Calculated properties

| crystal | symmetry | method | bulk elastic modulus [GPa] | expt. |
|---|---|---|---|---|
| CsCl-type TiRu | - | PET-OMAD-S (machine-learned potential) | 206 | - |
| orthorhombic ZrSiO<sub>4</sub> (zirconium silicate) | Cmmm | PBE | 231 | ZrSiO4 (phase not stated): bulk modulus 228 GPa |
| tetragonal W<sub>2</sub>ZnAl | P4/mmm | SevenNet-l3i5 (machine-learned potential) | 205 | - |
| monoclinic Ti<sub>2</sub>PtNiSi<sub>4</sub> | Pm | PET-OMat-S (machine-learned potential) | 136 | - |
| Sn5GeSi4 | Imm2 | LDA | 63 | - |
| spinel lithium molybdate | - | PET-OMAD-S (machine-learned potential) | 80 | - |
| cubic CsAlO<sub>2</sub> (cesium aluminate) | Fd-3m | LAK | 105 | - |
| monoclinic InS (indium monosulfide) | C2/m | PBE+D3(BJ) | 37 | - |